compound  symmetry  theory  unit-cell edge length a [Å]  b [Å]  c lattice constant [Å]  ρ_calc [g/cc]  mean NN distance [Å]  smallest interatomic separation [Å]
RuC2  Pmmn  r²SCAN  2.539  4.268  5.328  7.195  1.690  1.440